1. Ta-W-Re compound TaWRe2 (Fm-3m): r2SCAN meta-GGA volumetric mass density 19.45 g/cm3, energy above the convex hull of competing phases 46 meV atom⁻¹, cohesive energy 7.97 eV atom⁻¹, N(E_F) 0.52 per eV per atom
2. MgBe3GeN4 (P3m1): r2SCAN meta-GGA bulk modulus B 192 GPa
3. Li4TaH9 (lithium tantalum hydride) (R3): r2SCAN meta-GGA mean atomic volume 9 Å3/atom
4. bismuth iron chromium oxide (P2_1): r2SCAN meta-GGA maximum local moment m_max 3.80 Bohr magnetons, magnetization 0.00 T, E(lowest non-FM order) − E(FM) -87 meV per magnetic atom
5. CdGa3SnP5 (cadmium gallium tin phosphide) (P1): r2SCAN+rVV10 volumetric mass density 4.50 g/cm3, energy above the convex hull of competing phases 19 meV atom⁻¹, cohesive energy 3.52 eV atom⁻¹
6. ordered K0.5Na0.5SbSe2(10-2) slab (P1): r2SCAN+rVV10 E_surf 0.2 J m⁻²
7. Lu2Sc2Hf3O12 (P-1): r2SCAN meta-GGA magnetic moment per atom 0.0 Bohr magnetons per atom
8. Zr3Al3C (zirconium aluminum carbide) (Fd-3m): r2SCAN with the coupling to phonons Sommerfeld coefficient γ (r2SCAN, SOC-corrected where applicable) 21.59 mJ/(mol K²)